Crystal, Space group, Method, Resistivity ρ at 300 K [μΩ cm]
IrRh3, Pm-3m, PBEsol, 5.2